Computed values

DD-r2SCAN run on alpha-Al2O3 in R-3c, W on Al's site, net spin 2 μB at charge +1 and 3 μB at charge 0 (remark: a lower state was found) finished: mass-weighted structural difference ΔQ = (Σ mi ΔR_i²)^½ between charge states +1 and 0 = 0.93 amu^½ Å, largest atomic displacement between the +1 and 0 charge states = 0.08 Å
HISS run on Si, Au_Si-Si_i complex, spin state with total moment 0 μB for defect charge +1 and 1 μB for defect charge 0 (remark: it has rearranged away from the named sites; one charge is never the lowest (negative U)) finished: mass-weighted structural difference ΔQ = (Σ mi ΔR_i²)^½ between charge states +1 and 0 = 16.40 amu^½ Å, largest atomic displacement between the +1 and 0 charge states = 1.14 Å